formula & space group & system & method & remark & effective mass of electrons [m₀] \\
\hline
BiSbS$_{3}$ & No. 8 & - & DFT-LDA & - & 0.24 \\
Au$_{3}$AsS$_{3}$ & No. 161 & - & DFT (PBEsol) & doubtful & 0.30 \\
WTeMo$_{2}$O$_{12}$ & No. 107 & - & DFT (PBE) & doubtful & 0.56 \\
Zr$_{3}$S$_{4}$Se$_{2}$ & No. 12 & - & PBE+D3(BJ) & doubtful & 0.52 \\
AlGaTeSe & P3m1 & - & PBE+D4 & - & 0.11 \\
ZrSn2GeSi2N8 & Pm & - & DFT-LDA & - & 0.35 \\
W$_{2}$SeTe$_{3}$ & No. 12 & freestanding sheet, number of layers: 2 & GLLB-SC & - & 0.54 \\
BaCaMoWO$_{8}$ & No. 82 & - & r2SCAN meta-GGA & - & 2.57 \\
Cd2AlGa3S8 & C2 & - & DFT (PBEsol) & - & 0.22 \\
CdI2-type HfS$_{2}$ & - & freestanding sheet, layer count 1 & DFT-LDA & - & 0.40 \\
InAlN$_{2}$ & No. 156 & - & PW91 & - & 0.14 \\
Sn$_{2}$Si$_{3}$C$_{5}$ & No. 156 & - & r2SCAN meta-GGA & - & 0.36 \\